First-principles data

Compound; Symmetry; Case; Functional; Remark; Result
the 180° domain wall on (10-10) in wurtzite AlP; -; the zigzag inversion boundary IDB*, at -3% biaxial strain across the polar axis; r2SCAN+rVV10; "not checked against measurements; small changes of the gap are unreliable"; "computed electronic band gap (of a single domain, on the supercell's k-mesh) 2.16 eV; computed electronic band gap (with the walls, on the supercell's k-mesh) 2.17 eV; VBM energy measured from the VBM of a single domain -0.02 eV; ΔE_c relative to a single domain -0.01 eV"
gas-phase dissociative ionization e⁻ + TeMe(NHMe) → TeMe⁺ + NHMe + 2 e⁻; -; -; CCSD(T)//ωB97X-D3(BJ); not checked against measurements; minimum energy thermochemically required for the reaction at 0 K 10.30 eV
H-terminated Si(110) except at the reaction site; -; reaction Si4H10(g) → Si2H5* + Si2H5* (dissociative adsorption) at two bonded surface atoms (bare Si and bare Si), lateral cell area of 1.25 nm²; r2SCAN+rVV10; crowded by its periodic images; "Si-Si distance at the transition state (a bond that the reaction forms, shorter of two) 2.53 Å; Si-Si distance at the transition state (a bond that the reaction forms, longer of two) 2.55 Å; TS bond length of the Si–Si bond that is cleaved 2.54 angstrom; lower bound on the TS imaginary frequency 227 cm-1"
CO adsorbed on Cl-terminated Ge(100)-(2×1) with one Cl per dimer atom; -; not dissociated, surface concentration 0.78E14 cm-2; HSE06-D3//r2SCAN+rVV10; not checked against measurements; binding energy to the surface (negative if bound) -0.12 eV
NHN adsorbed on Cu(111); -; -; rev-vdW-DF2; this method missed its lab check; formation energy relative to NH3(g) and H2(g) 2.86 eV
free pair of neutral boron and platinum atoms; -; lowest-energy electronic solution found; scalar-relativistic r2SCAN; -; "highest occupied molecular orbital (HOMO) energy at r = 0.5 Å -3.66 eV; highest occupied molecular orbital (HOMO) energy at r = 0.6 Å -3.64 eV; highest occupied molecular orbital (HOMO) energy at r = 0.7 Å -3.51 eV; highest occupied molecular orbital (HOMO) energy at r = 0.8 Å -3.97 eV; highest occupied molecular orbital (HOMO) energy at r = 0.9 Å -4.40 eV; highest occupied molecular orbital (HOMO) energy at r = 1 Å -4.57 eV"
TiSi2; Fddd; interstitial Ag (Ag(i)) diffusion, c > b > a; RPBE on r2SCAN geometries; not checked against measurements; "migration barrier E_m (∥ [110]) 0.45 eV; E_m (3D) 0.59 eV; solution energy at the highest saddle point, relative to bulk Ag 4.62 eV"
dissociation of adsorbed HCOOH into adsorbed HCOO and H on O-precovered Mo(110) (10.7 O atoms per nm²); -; lateral cell area: 1.12 nm²; r2SCAN+rVV10//rev-vdW-DF2; "the same calculation in rev-vdW-DF2 missed its lab check on clean surfaces' barriers; the layer rearranges into a lower form than its reference; the layer has a lower arrangement that the search missed; counts from the reactant's rearranged layer; the top may be too high, as its layer is in a higher form than the reactant's"; "transition-state energy relative to the adsorbed reactant 1.08 eV; reverse barrier height, E_b,rev, from products at infinite separation on the surface 2.25 eV"
gas-phase reaction CF3Cl → CF3 + Cl; -; -; ωB97M(2)//PBE0-D3(BJ); -; enthalpy of bond dissociation at 298 K 362.8 kJ mol⁻¹
free pair of neutral fluorine and arsenic atoms; -; lowest electronic state obtained, classical binary collision, repulsive part of the potential only, fluorine on arsenic at rest, incident energy in the lab frame; scalar-relativistic r2SCAN; not checked against measurements; "S_n at 125 eV 103 eV Å²; S_n at 376 eV 189 eV Å²; S_n at 1254 eV 297 eV Å²; S_n at 3761 eV 402 eV Å²"
In-Zn-O in the amorphous phase (In:Zn at. ratio 2:1); -; Zn atom (bonded to 4 O at 1.95 to 2.01 Å), undefected host, quenched structure no. 1; HSE06 on r2SCAN geometries; "such values missed their lab check; a learned potential made the glass"; ⁶⁷Zn NQCC (C_Q) 14.4 MHz
ZrO2:Al,Ga (P21/c monoclinic), Al on 6.25% and Ga on 6.25% of cation sites, compensating vacancies on 3.12% of O sites; -; zero pressure, one Zr28Al2Ga2O62 SQS; DFT (LDA); not checked against measurements; "shortest edge length of the pseudo-cubic unit cell 5.061 angstrom; pseudocubic lattice parameter b_pc, with a_pc ≤ b_pc ≤ c_pc 5.118 angstrom; largest pseudocubic lattice parameter 5.242 angstrom"
amorphous In-Ga oxide (In:Ga = 1:1); -; "Ga atom (neighbours O at 1.84, 1.84 and 1.89 Å; H at 1.66 Å; nearest metal Ga at 3.12 Å; 1.66 Å from the defect) at an O vacancy holding one H (charge -1; as H on metal; the missing O was bonded to 1 In and 2 Ga; nearest metals Ga at 1.9 Å, Ga at 2.1 Å, In at 2.2 Å, In at 3.5 Å and Ga at 3.7 Å)"; LAK ΔSCF on r2SCAN geometries; "not checked against measurements; a learned potential made the glass; metals trap two of the electrons, and in HSE06 such forms are almost never as stable as charge +1; without the cell's charged background, about 0.2 eV higher per unit of positive charge"; ΔE_B(Ga 2p) with respect to the pristine-film Ga average 0.05 eV
substitutional Si at the Ta site 4.2 Å below the surface of Si-terminated TaSi2(10-12); -; -; r2SCAN+rVV10 on rescaled rev-vdW-DF2 geometries; the same calculation in rev-vdW-DF2 missed its lab check on pure metals; substitution energy of Si for Ta relative to bulk Si and bulk Ta 4.38 eV
ZnInGaO4; R3m; Be(Ga) defect, modeled as ordered, 1 x 10^20 defects per cm^3 of charge -1, ignoring phonon scattering by free carriers, mean over all directions; r2SCAN + T-matrix and Boltzmann transport; "this method missed its lab check on dopants that give free carriers; the defect's scattering is probably a little low; the real, disordered material conducts heat much less well"; κ_L (300 K, defect IFC perturbation only) 21.2 W m-1 K-1
methylated amorphous SiO2 (a model of SiOCH), with 2.8 Si-CH3 and 1.4 OH per nm²; -; reaction O-H* + AlMe2(OiPr) → O-AlMe2* + iPrOH (AlMe2(OiPr) = isopropoxodimethylaluminium), 1.45 nm² cell; r2SCAN+rVV10; "not checked against measurements; one patch of a glass that a learned potential made; the slab may have a lower form"; "reaction energy from the separated reactants to the adsorbed products -2.03 eV; overall reaction energy, separated reactants to separated products -0.56 eV; E_des of the gaseous product 1.47 eV"
O-transfer step from adsorbed CCO to the Pt(111) surface, CCO* → C2* + O*; -; -; rev-vdW-DF2; not checked against measurements; ΔE of reaction with adsorbates at infinite separation 2.33 eV
In-Ga-O in the amorphous phase (In:Ga at. ratio 3:1); -; O atom (bonded to 4 In at 2.16 to 2.27 Å), undefected host, quenched structure no. 1; DFT (r2SCAN); "such values missed their lab check; a learned potential made the glass; the sign means little, as η is near 1"; "¹⁷O NMR quadrupolar coupling parameter C_Q 1.25 MHz; quadrupolar asymmetry parameter η_Q 0.92"
amorphous Al2O3 with 7.2 OH per nm²; -; "tricarbonyl(trimethylenemethane)ruthenium adsorbed on a full inhibitor layer of ethanol (bound by EtOH + OH* → C2H5O* + H2O; 5.4 per nm²), 1.11 nm² cell"; transition-state theory on HSE06-D3(BJ)//r2SCAN+rVV10; "not checked against measurements; one patch of a glass that a learned potential made; the slab has a lower form; with estimated vibrations"; 150 °C rate constant for desorption as the intact molecule, as log10(k/s⁻¹) 12.4
[Mn(OH)(H2O)5]⁺ cation in water; -; octahedral coordination, spin sextet; ωB97M-V/SMD//B3LYP-D4 with 12 explicit outer waters; -; average total IAO charge on the outer-sphere water molecules 0.24 e
amorphous HfO2 with 6.7 OH/nm²; -; "reaction HfCl4 → HfCl3* + Cl* at a full inhibitor layer of benzenethiol (bound by PhSH + OH* → C6H5S* + H2O; 4.2 per nm²), 1.19 nm² supercell, gas pressure 10 Pa"; transition-state theory on r2SCAN+rVV10; "not checked against measurements; one patch of a glass that a learned potential made; the product can fall back, so it assumes a further step that takes 1 s; with estimated vibrations"; "log10 of the net turnover frequency in s⁻¹ at 150 °C, neglecting competing reactions -16.2; log10 of the net turnover frequency in s⁻¹ at 250 °C, neglecting competing reactions -15.7; log10 of the net turnover frequency in s⁻¹ at 350 °C, neglecting competing reactions -15.3"
reaction Co(acac)2(g) + Al(C2H5)3(g) → CoAl(s) + 6 C2H4(g) + 4 CO(g) + 5/2 H2(g); -; acac: acetylacetonate; RPBE//rev-vdW-DF2; this method missed its lab check, putting depositions too far uphill; "electronic energy change of the reaction, ΔE 6.30 eV; reaction free energy at 200 °C with each gas at 1 bar -2.11 eV; reaction free energy at 300 °C with each gas at 1 bar -3.62 eV; reaction free energy at 400 °C with each gas at 1 bar -5.12 eV"
VP2; C2/m; -; rev-vdW-DF2; not checked against measurements; ΔH_f (from solid V and black phosphorus) -0.66 eV per atom
the gas-phase reaction Mo(OEt)6 + NH3 → Mo(NH2)(OEt)5 + EtOH; -; -; transition-state theory on ωB97M(2)//PBE0-D3(BJ); "not checked against measurements; the barrier from the reactants' complex may be much higher"; "log10 of the rate per molecule in s⁻¹ at a co-reactant partial pressure of 100 Pa and 200 °C -9.4; log10 of the rate per molecule in s⁻¹ at a co-reactant partial pressure of 100 Pa and 300 °C -7.4; log10 of the rate per molecule in s⁻¹ at a co-reactant partial pressure of 100 Pa and 400 °C -6.1"